DFT results

4H-SiC, V_Si–Al_Si center, hk configuration on Si sites, total magnetic moment 2 μ_B for q = -1 and 3 μ_B for q = -2 by DFT (r2SCAN) (remark: the same atoms are lower as another defect; the spin is unsure; may be a broken-symmetry spin state; the pair isn't bound at some charges; such values missed their lab check) -> full width at half maximum of the emission band at 0 K for electron capture at charge -1 0.31 eV, emission FWHM at 0 K for hole capture in charge state -2 0.31 eV
F- and NH-bearing amorphous Si3N4, restructured, with 3.4 N/nm² swapped for 3 F apiece, 1.16 nm² surface cell by r2SCAN+rVV10 (remark: a rebuilt layer, which a real surface needn't reach; one patch of a glass that a learned potential made) -> number of back bonds broken in the simulation cell 6
amorphous Ga2O3, O atom (bonded to 4 Ga; to 3 Ga without the defect; 2.78 Å from the defect) at an O vacancy (charge +2; the missing O was bonded to 3 Ga; nearest metals Ga at 1.9 Å, Ga at 2.2 Å, Ga at 2.9 Å, Ga at 3.0 Å and Ga at 3.2 Å) by HSE06 on r2SCAN geometries (remark: such values missed their lab check; a learned potential made the glass; includes a lasting rearrangement of the glass) -> ¹⁷O quadrupolar coupling constant C_Q 3.81 MHz
As substituting for Si at the metastable form of the coincidence interface of Si-terminated NiSi2(111) with N-terminated TiN(111), Γ = 1/0.88 atoms/nm², 7:12 interface supercell, twisted by 10.9°, TiN lattice strained -2.8% and -2.8% by DFT (PBEsol) (remark: the same calculation in r2SCAN missed its lab check; an idealized interface, with no sites tried inside the TiN; the clean interface may be only metastable; the fracture surfaces are metastable; the conductor would break within itself first) -> solute-induced change in the work of separation per solute atom in the Rice-Wang model, solute on the NiSi2 side after fracture (negative = embrittling) -1.39 eV
amorphous InGaZnO4 with 6.9 OH/nm², band of the O-H stretch of hydrogen-bonded OH bonded to Ga and In (one mode per cell) at the reacting site before the step O-H* + MoO2Cl2 → O-MoO2Cl* + HCl, cell area 1.2 nm² by r2SCAN+rVV10 (remark: not checked against measurements; one small patch, and a learned potential made the glass) -> infrared intensity I_⊥ (per cell, field perpendicular to the surface plane) 9.2 km/mol
a free-standing (111) film of 5 cation layers cut from cubic (fluorite, Fm-3m) CeO2, with 3 HCl taken up on each face per 51 Å² cell by LDA on r2SCAN+rVV10 geometries (remark: not checked against measurements; sensitive to the arrangement of H) -> abs(E_vac(top face) − E_vac(bottom face)) 0.00 eV
cubic Y2O3 [Ia-3], Ge_Y–Ge_Y center, charge +1, spin 1/2, on the Y site with 6 O at a mean 2.28 Å and the Y site with 6 O at a mean 2.28 Å, about C1 symmetry, nucleus: O with 1 Ge at 1.82 Å and 2 Y at 2.26 to 2.32 Å, 1.82 Å from the atom with the most spin by r2SCAN on HSE06 geometries (remark: this charge is never the stable one; in a test radical the isotropic part was over 25% off the all-electron value) -> ¹⁷O Fermi contact term -49.4 MHz, anisotropic ¹⁷O hyperfine coupling constant b (A∥ = a + 2b) -15.2 MHz
amorphous In-Ga oxide (In:Ga = 2:1), O atom (bonded to 2 In and 2 Ga; 3.89 Å from the defect) at an O vacancy (charge +2; the missing O was bonded to 3 In and 1 Ga; nearest metals In at 2.3 Å, Ga at 2.4 Å, In at 2.5 Å, In at 3.2 Å and Ga at 3.5 Å) by LAK on r2SCAN geometries (remark: such values missed their lab check; a learned potential made the glass) -> ¹⁷O quadrupolar coupling constant C_Q 2.91 MHz
O/Ir(111) at θ = 1/4 ML, fcc hollow sites, (2×2), band of the bend of CH bonded to two C and Ru (mixed with the C-C stretch of CH bonded to two C and Ru; the 4th highest in wavenumber of 6 such; 2 modes per cell) at the reacting site after the step RuCp2 → Ru(C5H5)* + C5H5*, cell area 1.0 nm² by r2SCAN+rVV10 (remark: such values missed their lab check in r2SCAN+rVV10; the product may have lower forms) -> harmonic wavenumber of the lowest mode in the band 1009 cm⁻¹, ω_harm (highest mode of the band) 1017 cm⁻¹
BCl3 on wurtzite ZnO(0001) fluorinated with 5.6 nm⁻² bridging F, molecularly adsorbed at 0.92 per nm² by rev-vdW-DF2//r2SCAN+rVV10 (remark: not checked against measurements; the slab has an unscreened polarization field; a bond of the surface opens) -> binding energy to the surface (negative if bound) -1.95 eV
NH2/H-terminated AlN(10-10) (one NH2 on each top-layer Al, one H on each top-layer N), Zr atom (in C9H17N2Zr; bonded to 2 N and 5 C, and to 2 N of the surface) of the adsorbed product of the step N-H* + ZrCp(NMe2)3 → N-Zr(C5H5)(NMe2)2* + HNMe2, adsorbate coverage of 1.08 per nm² by r2SCAN+rVV10 (remark: the product may have lower forms) -> height z (z = 0 at the top heavy atom of the adsorbate-free surface) 1.8 Å
a-Si2N2O (1.7 NH2 nm⁻², 3.4 OH nm⁻², 3.4 NH nm⁻²), etch step (*NH)2(*O)Si(OH) + HF(g) → (*NH)2SiF(OH) + *OH (HF breaking the Si-O back bond), at the Si atom initially bonded to two O (1.62, 1.66 Å) and two N (1.70, 1.73 Å), 1.66 Å bond cleaved, 1.18 nm² surface cell by HSE06-D3(BJ)//r2SCAN+rVV10 (remark: not checked against measurements; its edge-sharing tetrahedra may be unusually reactive; one patch of a glass that a learned potential made; one site of one small amorphous model; the product has a lower form; the surface is metastable, as it has a lower form) -> product energy minus the sum of the isolated reactant energies -0.41 eV
HfZrO4 [Pc], N on O's site next to Sc on Hf's site, polar orthorhombic phase, Hf and Zr in alternate (001) planes, charge +1, at a 3-fold site of O, C1 symmetry, local vibrational mode: the only one, mainly a stretch of O-N by HSE06 at r2SCAN's lattice (remark: its lab check passed, but had no case like this) -> harmonic vibrational frequency 1039 cm⁻¹
Si2H6 adsorbed on Mo(321) with an I precoverage of 5.4 nm⁻², surface cell area 1.11 nm² by RPBE//rev-vdW-DF2 (remark: the same calculation in rev-vdW-DF2 missed its lab check on clean surfaces; the layer rearranges into a higher form than its reference, and a lower one may exist; an adsorbed state may be short-lived; it may split as it lands) -> ΔE_ads (negative for stable adsorption) 0.45 eV, change in adsorbate binding energy from the clean surface (positive = weakened, negative = strengthened) 2.32 eV
α-cristobalite SiO2(101) surface with 4.9 single silanol groups per nm², band of the bend of OH bonded to Si and Zr (one mode per cell) at the reacting site after the step Zr-O-H* + HfCl4 → Zr-O-HfCl3* + HCl (earlier: ZrCl4 binds at O-H and loses Cl as HCl, then H2O replaces the grafted group's Cl with OH, releasing HCl (three times)), cell area 1.6 nm² by r2SCAN+rVV10 (remark: not checked against measurements; the product may have lower forms) -> infrared intensity I_⊥ (per cell, field perpendicular to the surface plane) 150 km/mol
Si strained to the in-plane lattice of Si0.75Ge0.25(001), interstitial H (charge -1; 1.9 Å into the Si from the interface; nearest its centre are H at 0.0 Å, Si at 1.7 Å and Si at 2.5 Å) in a stack by PBEsol on HSE06 geometries (remark: atoms' shifts narrowly missed their lab check; one small model of the interface) -> initial-state shift in the 2p binding energy of one silicon atom caused by the defect centered 1.7 Å away -0.40 eV, defect-induced Si 2p XPS binding energy shift in the initial-state approximation, averaged over 3 atoms located 2.5 Å from the center of the defect -0.30 eV, defect-induced Si 2p XPS binding energy shift in the initial-state approximation, averaged over 3 atoms located 2.6 Å from the center of the defect -0.40 eV, defect-induced Si 2p XPS binding energy shift in the initial-state approximation, averaged over 3 atoms located 2.9 Å from the center of the defect -0.24 eV, initial-state shift in the 2p binding energy of one silicon atom caused by the defect centered 4.2 Å away -0.48 eV, defect-induced Si 2p XPS binding energy shift in the initial-state approximation, averaged over 5 atoms located 4.4 Å from the center of the defect -0.22 eV
bare GaN(10-10), etch step CF3I(g) → CF3 (on 1 Ga) + I (on 1 Ga), where the CF3 is held only through its F, with no bond from its C to the surface (CF3I breaking its C-I bond), 0.99 nm² cell by rev-vdW-DF2//r2SCAN+rVV10 (remark: not checked against measurements) -> reaction barrier measured from the adsorbed initial state 1.48 eV, E(TS) − E(separated reactants) 0.53 eV, effective activation energy E_a,eff (greatest rise from any state to any later state) 1.52 eV
hydroxylated monoclinic HfO2(-111), with 2.3 terminal OH and 2.3 bridging OH per nm², then modified (OH replaced by Br: 3.1 per nm²), recoil ejection of Br from the surface, kick along the outward normal to the Br atom, which has 2 Br-Hf bonds to the surface and lies 0.29 Å below the highest atom, 1.31 nm² cell at 0 K by PBEsol on r2SCAN geometries (remark: not checked against measurements) -> energy cost of removing a neutral bromine atom with all atomic positions fixed 5.20 eV
Cu at the Σ9 (114)[1-10] symmetric tilt grain boundary in fcc Rh, substituting for Rh, 0.82 solute atoms per nm² by DFT (r2SCAN) -> smallest distance between an copper atom and any rhodium atom 2.55 Å, net Bader charge of the Cu solute atom 0.21 e, solute-induced expansion normal to the boundary (relative to the clean boundary) -0.01 Å
zinc blende AlN with Nd on 4.17% of the cation sites, stress-free, one quasi-random Al46Nd2N48 cell by DFT-LDA (remark: not checked against measurements) -> lattice constant a 4.385 Å
reaction 7/4 ZrI4(g) + 1/2 Si2Cl6(g) + 7/2 H2(g) → ZrSi(s) + 3/4 ZrCl4(g) + 7 HI(g) by r2SCAN+rVV10//rev-vdW-DF2 (remark: this method missed its lab check, putting depositions too far uphill) -> reaction energy without zero-point or thermal corrections 5.46 eV, ΔG at 200 °C with each gas at 1 bar 3.85 eV, ΔG at 300 °C with each gas at 1 bar 3.56 eV, ΔG at 400 °C with each gas at 1 bar 3.28 eV
amorphous Ga-Zn oxide (Ga:Zn = 1:2), Zn atom (with a share of the trapped electrons; neighbours O at 2.01 and 2.05 Å; nearest metal Zn at 2.43 Å; 2.66 Å from the defect) at interstitial H (charge -1; as a hydroxyl; nearest metals Ga at 2.5 Å, Zn at 2.6 Å, Ga at 2.7 Å, Zn at 2.7 Å and Zn at 2.7 Å) by LAK ΔSCF on r2SCAN geometries (remark: not checked against measurements; a learned potential made the glass; metals trap two of the electrons, and in HSE06 such forms are almost never as stable as charge +1; without the cell's charged background, about 0.2 eV higher per unit of positive charge) -> core-electron binding energy shift ΔCEBE of Zn 2p from the Zn mean in the defect-free film -0.22 eV
H interstitial in an amorphous Sn-Zn mixed oxide (Sn:Zn = 1:2 by moles of metal), sample mean by DD-PBE0 + transition-state theory with r2SCAN prefactors (remark: a learned potential made the glass; the activation energy is too high, to judge by measurements on In-Ga-Zn oxides) -> E_a from an Arrhenius fit of the defect diffusivity over 100–400 °C, charge state +1 1.13 eV
wurtzite AlN with As on 4.17% of the anion sites, stress-free, Al48N46As2 cell, lowest unconstrained path found for polarization reversal in 48 formula units by DFT (r2SCAN) (remark: not checked against measurements) -> ferroelectric switching barrier 91.8 meV per formula unit